First-principles data

We ran r²SCAN on an O atom (bonded to 3 In and 1 Zn; 3.87 Å from the defect) at an O vacancy (charge 0; the missing O was bonded to 1 In and 3 Zn; nearest metals Zn at 1.7 Å, Zn at 1.9 Å, In at 2.0 Å, Zn at 2.5 Å and Ga at 3.5 Å) in InGaZnO4 with an amorphous structure (remark: such values missed their lab check; a learned potential made the glass; it may ionize in a larger cell) and found that its nuclear quadrupole coupling constant C_Q of ¹⁷O is 3.31 MHz and its η (EFG) is 0.33.